Computed values

* organosilicate glass (SiCOH) with one methyl group to each Si (modelled as Si22C22O33H66), reaction Si-O + HCl → Si-Cl + H-O of one molecule with one Si-O bond, lowest found in a search over such bonds: rev-vdW-DF2 on r2SCAN+rVV10 geometries (remark: barely checked against measurements; the glass is a bond-switching model; probably about 0.2 eV too low, to judge by coupled cluster on molecules) TS energy (relative to the isolated molecule and bare glass) 0.75 eV
* CH3CH(C)CH3_ad → CH3C(C)CH3_ad + H_ad on Al-terminated γ-TiAl (110): rev-vdW-DF2 C-H separation at the saddle point for the dissociating bond 1.97 Å, imaginary frequency of the transition state (magnitude, rigid slab) 467 cm-1, net atomic Bader charges summed over the adsorbate in the transition state -2.12 e, ZPE(TS) − ZPE(reactant state) -0.17 eV
* HMe-amd adsorbed on Al-terminated θ-CuAl2(001), HMe-amd: N,N'-dimethylacetamidine: optB88-vdW//rev-vdW-DF2 (remark: the same calculation in rev-vdW-DF2 missed its lab check on binding energies) ΔG of adsorption at 200 °C and a pressure of 10 Pa, harmonic adsorbate model -0.67 eV, ΔG of adsorption at 300 °C and a pressure of 10 Pa, harmonic adsorbate model -0.35 eV, ΔG of adsorption at 400 °C and a pressure of 10 Pa, harmonic adsorbate model -0.03 eV
* amorphous HfO2 surface with an OH density of 6.7 nm⁻², bis(ethylcyclopentadienyl)ruthenium adsorbed on a full inhibitor layer of butylphosphonic acid (bound by BuPO3H2 + OH* → PC4H10O3* + H2O; 3.3 per nm²), less one molecule per cell,, 1.19 nm² cell: transition-state theory on r2SCAN+rVV10 (remark: not checked against measurements; one patch of a glass that a learned potential made; with estimated vibrations) kB T² d ln k_des/dT for molecular desorption at 250 °C 1.29 eV, log10(A_des / s⁻¹) for molecular desorption at 250 °C 18.2, log10 k_des (k_des in s⁻¹) for desorption of the intact molecule at 150 °C 2.8, log10 k_des (k_des in s⁻¹) for desorption of the intact molecule at 250 °C 5.8, log10 k_des (k_des in s⁻¹) for desorption of the intact molecule at 350 °C 7.8
* H2O* → OH* + H* on Ir(111) already carrying 9.7 × 10¹⁴ O adatoms/cm², 1.03 nm² cell: r2SCAN+rVV10//rev-vdW-DF2 (remark: not checked against measurements; the layer rearranges into a higher form than its reference, and a lower one may exist; the search may have missed a lower arrangement of the layer) reaction energy for separately adsorbed reactants and products 0.97 eV
* bixbyite In2O3, O–O complex (O(i)–O(i)), charge +1, spin 1/2, about C1 symmetry, nucleus: In with 6 O at 2.13 to 2.24 Å, 4.89 Å from the atom with the most spin: HSE ¹¹⁵In nuclear quadrupole coupling constant -82.3 MHz, electric field gradient asymmetry parameter 0.80, spin density integrated over the atom's Voronoi cell 0.000 electrons
* hydrogen interstitial (H_i) in a-InGaZnO4 quenched at a rate of 270 K/ps, charge +1, as a hydroxyl whose O is bonded to Ga at 1.87 Å, In at 2.26 Å, with the next O 1.79 Å from H: r²SCAN (remark: a learned potential made the glass; this method's wavenumbers just missed their lab check) harmonic vibrational frequency of the O-H stretch 3350 cm-1, O–H bond length 0.983 Å, Bader charge of the hydrogen atom 0.61 e
* cubic NiAl (Pm-3m), under a constant hydrostatic pressure of 8 GPa, in tension along [111], other stresses relaxed, stress and strain counted from the hydrostatic state: r²SCAN lateral strain in the [1-10] direction at 1% elongation -0.2 %, lateral strain in the [1-10] direction at 2.5% elongation -0.5 %, lateral strain in the [1-10] direction at 5% elongation -1.0 %, lateral strain in the [1-10] direction at 7.5% elongation -1.5 %, lateral strain in the [1-10] direction at 10% elongation -2.1 %, lateral strain in the [1-10] direction at 12.5% elongation -2.5 %
* bare Pt(111), one impact of a neutral 6.8 eV Xe atom, incident at 45° from the normal, on a line that passes 1.37 Å from Pt at the top and 0.74 Å from Pt at the top, slab at 0 K, depths below the host's highest atom, negative above it: r2SCAN molecular dynamics (remark: one trajectory, not a mean) ΔPE at 392.7 fs 1.09 eV
* Cl-terminated Si(110), reaction PH3(g) + Cl* → PH2* + HCl(g) (exchange with a surface group; the two bonds swap partners) at a surface Si atom, 1.25 nm² cell: ωB97M-V//r2SCAN+rVV10 with a CCSD(T) cluster correction (remark: not checked against measurements; includes the strain of a crowded layer) pre-reaction adsorption energy, negative when bound -0.20 eV, overall reaction energy, from separated reactants to separated products 0.43 eV, pre-desorption reaction energy, from separated reactants to adsorbed products 0.26 eV, E_des (product) 0.17 eV
* CH3CH2CH2CH2 on Mo(110): rev-vdW-DF2 total net Bader charge summed over the adsorbate atoms -0.51 e, work function change upon adsorption at one adsorbate per 1.12 nm² -0.69 eV, highest-frequency harmonic mode of the adsorbate 3016 cm-1
* α-quartz SiO2 (P3_221), C–vacancy complex (C(Si)–V(O)), charge -1, spin 1/2, about C1 symmetry, nucleus: O with 1 C at 1.35 Å and 1 Si at 1.69 Å, 1.35 Å from the atom with the most spin: PBEsol on HSE06 geometries ¹⁷O hyperfine coupling (Axx + Ayy + Azz)/3 -26.7 MHz, anisotropic ¹⁷O hyperfine coupling constant b (A∥ = a + 2b) -18.9 MHz, ¹⁷O quadrupolar coupling constant CQ -8.56 MHz, spin density integrated over the atom's Voronoi cell 0.110 electrons
* monoclinic Ga2O3, C dopant on an O site (C(O)), on the O site with 4 Ga neighbours at a mean 2.01 Å, net spin 1 μB at charge -1 and 0 μB at charge -2, in a metastable form at charge -1: HSE (remark: such values missed their lab check) E_rel (q = -1, from the q = -2 geometry) 1.03 eV, Huang–Rhys factor for lattice relaxation after the charge-state change -2 → -1, evaluated in charge state -1 25, effective phonon energy ħΩ in charge state -1, along the -1/-2 configuration coordinate 35 meV, E_rel (q = -2, from the q = -1 geometry) 1.14 eV, Huang–Rhys factor for lattice relaxation after the charge-state change -1 → -2, evaluated in charge state -2 24, effective phonon energy ħΩ in charge state -2, along the -1/-2 configuration coordinate 41 meV
* orthorhombic V3CP (Cmcm), r2SCAN structure, axes a < c < b: GGA-PBEsol ballistic conductance per unit area across the (111) plane 0.709 ×10¹⁵ S/m²
* ScAl7N8 (Cm), interstitial Fe, an ordered alloy: HSE (remark: a lower state may be missing; less sure for a partly filled d or f shell; the host's gap may be too narrow; this method missed its lab check) (0/−) defect level above the top of the valence band 5.05 eV, (0/−) defect level below the bottom of the conduction band 0.33 eV
* diamond (C), interstitial B atom (B(i)), charge -1, no free-carrier scattering, 1e20 defects/cm³: HSE06 (partly with r2SCAN force constants) + T-matrix and Boltzmann transport (remark: the same calculation in r2SCAN missed its lab check on dopants that give free carriers; from a small supercell, whose images affect the defect strongly) mean phonon relaxation rate due to defect scattering at 4 THz 0.32 ns⁻¹, mean phonon relaxation rate due to defect scattering at 6 THz 2.0 ns⁻¹, mean phonon relaxation rate due to defect scattering at 8 THz 8.8 ns⁻¹, mean phonon relaxation rate due to defect scattering at 12 THz 170 ns⁻¹, mean phonon relaxation rate due to defect scattering at 16 THz 140 ns⁻¹, mean phonon relaxation rate due to defect scattering at 24 THz 110 ns⁻¹
* the gas-phase reaction CH3 → CH2 + H: PBE0-D3(BJ) bond strength as the dissociation enthalpy at T = 298 K 453.9 kJ mol⁻¹, reaction entropy at 298 K and 1 bar 115 J/(mol K)
* cubic ScIr3B (Pm-3m), r2SCAN structure: HSE average carrier speed at the Fermi level 5.25 ×10⁵ m/s
* reaction SiCl* → Cl* + Si* on Si-terminated TiSi(210) (axes b < c < a): harmonic transition-state theory on optB88-vdW//rev-vdW-DF2 (remark: the same calculation in rev-vdW-DF2 missed its lab check on barriers) base-10 logarithm of the forward reaction rate constant in s⁻¹ at 200 °C 11.4, base-10 logarithm of the forward reaction rate constant in s⁻¹ at 300 °C 11.7, base-10 logarithm of the forward reaction rate constant in s⁻¹ at 400 °C 11.8, log10 kb (s⁻¹ per site, unit coverages) at 300 °C 9.0
* thermal ALD of Ru on Ru(10-15) from RuCp2, then HCOOH, doses: 10 Pa for 2 s then 100 Pa for 10 s, with 5 s purges: a mean-field microkinetic model on optB88-vdW//rev-vdW-DF2 (worse than guessing on published processes) (remark: this model missed its lab check; every site acts as a step edge in the model; the precursor already loosens a ligand as it lands; the model has no sink for the precursor's carbon, so any that stays limits growth; near this end, the cycles swing, perhaps falsely, and their mean is taken) T_min of the ALD window (scan range 50–400 °C) 225 °C
* the gas-phase dissociative electron attachment e⁻ + SOF2 → SF2 + O⁻: B2GP-PLYP-D3(BJ)//ωB97X-D3(BJ) (remark: not checked against measurements) 0 K thermochemical threshold energy 4.08 eV
* P42/nmc tetragonal ZrO2, Ga on 6.25% of cation sites, compensating O vacancies on 1.56% of O sites, stress-free, one quasi-random Zr30Ga2O63 cell: r2SCAN+rVV10 mean Z* of Ga 3.32 e, mean Z* of Zr 5.39 e, mean Z* of O -2.67 e
* hydrogenated amorphous silicon-carbon alloy (a-SiC:H) with 42 at.% H (model composition Si40C44H60), reaction Si-H + HCl → Si-Cl + H2 of one molecule with one Si-H bond, at one 1.49 Å bond picked for a low transition state, with the attacked Si bonded to 1 H and 3 C, and the leaving H to 1 Si: rev-vdW-DF2 on r2SCAN+rVV10 geometries (remark: not checked against measurements; the glass is a bond-switching model) reactant complex energy with respect to the isolated molecule and the empty glass -0.12 eV
* gaseous BCl2(OMe), name: dichloro(methoxy)borane: r2SCAN-D4//ωB97X-D3(BJ) (remark: not checked against measurements) vertical ionization energy 10.86 eV, adiabatic ionisation energy 10.69 eV